Computed values

Task: estimate the HSE06 result for the (100) surface of WP2 in Cmc21 (9.5 Å film).
Answer: density of states within about 0.2 eV of the Fermi energy 0.413 states/eV per atom

Q: What does r2SCAN give for the (10-10) surface of Y2Pd6Sb3 in P-62m (6.6 Å film)?
A: The density of states within about 0.2 eV of the Fermi energy is 0.657 states/eV per atom.

Task: estimate the SG4 result for a (11-20) film of W2Al (about 13 Å thick ({110} on the underlying cubic axes), with Ge for the outermost Al).
Answer: density of states within about 0.2 eV of the Fermi energy 0.527 states/eV per atom

Task: estimate the vdW-DF2 result for the (10-10) surface plane of Sb2SiZr6 in P-62m, No. 189 (6.5 Å thick layer).
Answer: density of states within about 0.2 eV of the Fermi energy 1.093 states/eV per atom

Task: estimate the HSE06 result for the (010) surface of Sc3RhGaAl2Sn2 in Amm2 (12.0 Å film).
Answer: density of states within about 0.2 eV of the Fermi energy 0.315 states/eV per atom

Q: What does r2SCAN+rVV10 give for AlMgPt2 in I4/mmm, No. 139?
A: The density of states within about 0.2 eV of the Fermi energy is 0.232 states/eV per atom and the Fermi velocity averaged over the Fermi surface is 10.23 10⁵ m/s.

Task: estimate the HSE06 result for a (110) film of Au4CaSc (approx. thickness 10 Å, Ag instead of the outermost Au).
Answer: density of states within about 0.2 eV of the Fermi energy 0.464 states/eV per atom

Task: estimate the LDA result for the (001) surface of MgRhZn in I4/mmm (20.4 Å film) (remark: doubtful).
Answer: density of states within about 0.2 eV of the Fermi energy 0.428 states/eV per atom

Q: What does r2SCAN give for BaNiCu2 in R3m?
A: The density of states within about 0.2 eV of the Fermi energy is 0.547 states/eV per atom and the Fermi velocity averaged over the Fermi surface is 4.954 10⁵ m/s.

Q: What does HSE06 give for a (100) film of Sb5ScY4 (parent-cubic {310} orientation, thickness of about 14 Å, with replacement of the outermost yttrium by lanthanum)?
A: The density of states within about 0.2 eV of the Fermi energy is 0.101 states/eV per atom.

Task: estimate the vdW-DF3-opt2 result for a (110) film of Au2La8Pt (~10 Å thick, indexed on the ordered crystal's axes).
Answer: density of states within about 0.2 eV of the Fermi energy 1.327 states/eV per atom

Q: What does HSEsol give for the (100) surface plane of Pt2Sn in I4/mmm, No. 139 (5.9 Å thick layer)?
A: The density of states within about 0.2 eV of the Fermi energy is 0.414 states/eV per atom.

Task: estimate the v2-sregTM result for nickel polonide (NiPo) in P63/mmc, No. 194.
Answer: density of states within about 0.2 eV of the Fermi energy 0.578 states/eV per atom and Fermi velocity averaged over the Fermi surface 5.516 10⁵ m/s

Task: estimate the TM result for a (001) film of IrPt (about 8 Å thick).
Answer: density of states within about 0.2 eV of the Fermi energy 1.264 states/eV per atom

Q: What does HSEsol give for the (001) surface plane of Cr2W3 in P4/mmm, No. 123 (7.6 Å thick layer)?
A: The density of states within about 0.2 eV of the Fermi energy is 0.854 states/eV per atom.

Task: estimate the BLYP result for the (100) surface of TiRh5 in Cmmm (7.6 Å film).
Answer: density of states within about 0.2 eV of the Fermi energy 1.345 states/eV per atom

Q: What does PBEsol give for Nb2Si2Ta in P4/mbm, No. 127?
A: The density of states within about 0.2 eV of the Fermi energy is 0.615 states/eV per atom, the Voigt–Reuss–Hill shear modulus is 125.2 GPa, the VRH-averaged elastic modulus E is 313.8 GPa, the C11 is 380.0 GPa, the C12 is 145.8 GPa and the C13 is 137.8 GPa.

Q: What does PBEsol give for AsLa2Pd in Cmcm, No. 63?
A: The density of states within about 0.2 eV of the Fermi energy is 0.629 states/eV per atom.

Q: What does LDA give for the (110) surface plane of Ca4Sr3Zn in P4/mmm, No. 123 (13.7 Å thick layer)?
A: The density of states within about 0.2 eV of the Fermi energy is 1.085 states/eV per atom.

Task: estimate the LDA result for the (101) surface plane of AuZr in P4/nmm, No. 129 (12.2 Å thick layer).
Answer: density of states within about 0.2 eV of the Fermi energy 0.773 states/eV per atom

Task: estimate the r2SCAN result for the (110) surface plane of Mo3Ti5 in P4/mmm, No. 123 (9.0 Å thick layer).
Answer: density of states within about 0.2 eV of the Fermi energy 1.337 states/eV per atom

Task: estimate the r2SCAN+rVV10 result for the (110) surface plane of NiPdSnTi in F-43m, No. 216 (8.8 Å thick layer).
Answer: density of states within about 0.2 eV of the Fermi energy 0.811 states/eV per atom

Task: estimate the TM result for a (110) film of AgAuMgY (approx. thickness 7 Å, Hg instead of the outermost Ag).
Answer: density of states within about 0.2 eV of the Fermi energy 0.771 states/eV per atom

Task: estimate the PBEsol result for Au4Nb in R-3m, No. 166.
Answer: density of states within about 0.2 eV of the Fermi energy 0.488 states/eV per atom